[RPBE] NiBe3Al2 intermetallic (R-3m), (0001) surface plane: adsorption energy of Cl by RPBE = -1.61 eV, adsorption energy of OH by RPBE = -1.81 eV, adsorption energy of Cl less that of OH by RPBE = 0.20 eV